DFT results

reaction HCOOH* → HCO* + OH* on Ir(111) precovered with 1.9 hfac per nm², 1.61 nm² cell, hfac: hexafluoroacetylacetonate
functional: RPBE//rev-vdW-DF2
remark: the clean surface's cell may differ in width
change in apparent activation energy relative to the clean surface, both measured from the gas phase: 0.67 eV